{"compound": "AgHg2InTe4", "space_group": "I-42m, #121", "method": "r2SCAN+rVV10", "calculated density [g cm⁻³]": 6.91, "E_hull (compound itself excluded from the hull) [meV per atom]": 1, "cohesive energy per atom [eV per atom]": 2.41}
{"compound": "MgGeTeO6", "space_group": "P42nm, #102", "method": "r2SCAN+rVV10", "calculated density [g cm⁻³]": 5.79, "E_hull (compound itself excluded from the hull) [meV per atom]": 2, "cohesive energy per atom [eV per atom]": 4.69}